Compound & Case & Method & Calculated energy gap [eV] \\
\hline
BiSbSeTe2 & sheet, +0.5% biaxial strain in its plane & HSE06@PBE & 1.18 \\